Calculated properties

Crystal & Case & Theory & Remark & Result \\
\hline
amorphous HfO$_{2}$ with 6.7 OH/nm² & reaction O-H* + MoF6 → O-MoF5* + HF (with that O pulled off the surface), A = 1.19 nm² per cell & r²SCAN+rVV10 & one patch of a glass that a learned potential made; other bonds change too & d$_{TS}$(H–F) of the bond formed in the reaction 1.02 Å; d$_{TS}$(Mo–O) of the bond formed in the reaction 1.71 Å; d$_{TS}$(O–H) of the bond cleaved in the reaction 1.39 Å; lower bound on the magnitude of the imaginary vibrational frequency at the transition state 86 1/cm \\
OH/H-terminated Ge(100)-(2×1), one of each per dimer, with all OH groups on the same side of the dimer row & reaction O-H* + WF6 → O-WF5* + HF (first ligand exchange), A = 1.28 nm² per surface cell & r²SCAN+rVV10 & - & transition-state interatomic distance of the H–F bond made in the reaction 1.08 Å; transition-state interatomic distance of the W–O bond made in the reaction 1.95 Å; TS bond length of the O–H bond that is cleaved 1.29 Å; TS bond length of the W–F bond that is cleaved 2.19 Å; lower bound on the imaginary vibrational wavenumber of the transition state 558 1/cm \\